First-principles data

| formula | symmetry | case | measured | theory | remark | result |
|---|---|---|---|---|---|---|
| ordered Sn$_{0.5}$Ge$_{0.5}$O$_{2}$ | Cmmm, No. 65 | - | - | SevenNet-l3i5 (machine-learned potential) | - | ΔE$_{f}$ -1.6 eV per atom |
| SnGe$_{3}$Si$_{8}$ | P1, No. 1 | - | - | PET-OMat-S (machine-learned potential) | - | atomic volume 22 Å³ per atom |
| CdAs$_{2}$O$_{6}$ | P$\bar{3}$1m, No. 162 | neutral interstitial oxygen, 27-atom host supercell, chemical potentials taken from the elemental phases | - | PBE+D3(BJ) | doubtful: it includes the strain energy of another functional's geometry | defect formation energy 2.5 eV |
| CrFe$_{4}$ | C2/m, No. 12 | - | - | GGA-PBE | doubtful | DOS near E$_{F}$ (about ±0.2 eV) 0.831 states/eV per atom; electron spin polarization in an energy window around E$_{F}$ 30.74 %; largest on-site spin moment 2.242 Bohr magnetons |
| ordered W$_{0.5}$Mo$_{0.5}$S$_{0.5}$Se$_{1.5}$ | Cm, No. 8 | nanosheet, 1-layer-thick film | - | GGA-PBE | - | harmonic mean of the directional hole effective masses 0.540 m_0 |
| LaNiAlSb | Pmn21 | (100) surface, 6.3 Å film | - | GGA-PBE | - | work function Φ 3.7 eV |
| Zr$_{4}$CN | Cmmm, No. 65 | - | - | GGA-PBEsol | - | softest optical mode frequency at q = 0 (negative if unstable) 60.48 1/cm |
| Rb2MnS2 | Ibam | Cu substituting for Mn, 1 in 6 | - | r2SCAN+rVV10 | not the ground state | total spin magnetic moment of the cell 24 Bohr magnetons; largest on-site spin moment 4.208 Bohr magnetons |
| α-Fe | - | (001) face, 12.7 Å thick | Fe (δ, Im-3m): mean surface energy 2.08 J/m² (at the melting point) | GGA-PBEsol | doubtful: it includes the strain energy of another functional's geometry | surface energy per unit area 3.0 J/m^2 |
| RbKGeF$_{6}$ | P3m1, No. 156 | (11$\bar{2}$0) face, 11.7 Å thick | - | GGA-PBE | - | surface energy per unit area 0.3 J/m^2 |
| Mo$_{2}$C | Pbcn, No. 60 | (010) face, 9.0 Å thick | - | GGA-PBEsol | - | surface energy per unit area 3.4 J/m^2 |
| ordered W$_{0.5}$Mo$_{0.5}$SSe | Cm, No. 8 | nanosheet, 1-layer-thick film | - | PET-OMat-S+D3(BJ) (machine-learned potential) | - | ΔE$_{f}$ -0.7 eV per atom |
| Al$_{4}$N$_{3}$P | P3m1, No. 156 | (11$\bar{2}$0) face, 6.5 Å thick | - | r²SCAN | - | ionization potential 5.0 eV |
| ordered NbAs$_{0.5}$P$_{0.5}$ | Imm2, No. 44 | (010) face, 6.9 Å thick | - | PBE+rVV10L | - | work function Φ 4.7 eV |
| Ta$_{5}$NbC$_{6}$ | C2/m, No. 12 | (010) face, 4.8 Å thick | - | GGA-PBE | - | DOS near E$_{F}$ (about ±0.2 eV) 0.668 states/eV per atom |
| TaN | - | (11$\bar{2}$0) thin film, thickness ≈ 10 Å | - | GGA-PBE | - | a 2.900 angstrom; unit-cell edge length b 5.113 angstrom; average nearest-neighbor distance 2.174 angstrom; thickness between the outermost atoms 8.680 angstrom |
| PbSnSeTe | R3m, No. 160 | (11$\bar{2}$0) face, 4.4 Å thick | - | GGA-PBEsol | - | ionization potential 4.7 eV |
| Pd$_{2}$In$_{3}$ | P$\bar{3}$m1, No. 164 | - | - | GGA-PBE | - | atomic volume 21 Å³ per atom |
| Co | Fm$\bar{3}$m, No. 225 | (111) face, 16.0 Å thick | - | GGA-PBE | - | DOS near E$_{F}$ (about ±0.2 eV) 0.992 states/eV per atom; electron spin polarization in an energy window around E$_{F}$ -68.80 %; largest on-site spin moment 1.755 Bohr magnetons |
| Hg2ZnTe3 | C2 | neutral Zn-on-Hg antisite, 24-atom cell, from the pure elements | - | PET-OMAD-S (machine-learned potential) | - | defect formation energy -0.2 eV |
| ordered AlAs$_{0.5}$Sb$_{0.5}$ | P3m1, No. 156 | neutral arsenic-on-aluminum antisite (site 6 of 6), periodic cell with 48 atoms | - | r²SCAN | - | mean radial displacement of the defect's first coordination shell (positive outward) 0.132 angstrom; greatest distance moved by any host atom 0.238 angstrom |
| ordered Sn$_{0.2}$Si$_{0.8}$C | Cm, No. 8 | - | - | GGA-PBE | - | atomic volume 12 Å³ per atom |
| YSc$_{5}$N$_{6}$ | C2/m, No. 12 | (100) face, 4.9 Å thick | - | GGA-PBE | - | average nearest-neighbor distance 2.209 angstrom; z$_{max}$ − z$_{min}$ of the slab's atomic positions 3.153 angstrom; smallest interatomic separation 2.188 angstrom |
| Ga$_{2}$Te$_{2}$S | Cc, No. 9 | - | - | GGA-PBE | - | atomic volume 30 Å³ per atom |